rhombohedral CaTlSeCl (space group R3m) by HSE06+BSE -> refractive index at 589 nm with excitons 2.562
cubic perovskite CsMgCl3, under 2 GPa by HSE06+BSE -> refractive index at 589 nm with excitons 1.870
K2BaSrI6 (space group R3), -0.5% biaxial strain in the (0001) plane by HSE06+BSE -> refractive index at 589 nm with excitons 2.000
6H-SiC (space group P63mc), +0.8% biaxial strain in the (0001) plane by G0W0+BSE -> refractive index at 589 nm with excitons 2.621; vs observed: unstrained SiC (6H, P63mc): refractive index 2.7